Computed values

LaPt2In7 (I4/mmm) / r2SCAN meta-GGA / imaginary dielectric function ε_2 (interband only) at 0.5 eV: 54 / imaginary dielectric function ε_2 (interband only) at 0.75 eV: 38 / imaginary dielectric function ε_2 (interband only) at 1 eV: 35 / imaginary dielectric function ε_2 (interband only) at 1.25 eV: 33 / imaginary dielectric function ε_2 (interband only) at 1.5 eV: 30 / imaginary dielectric function ε_2 (interband only) at 2 eV: 18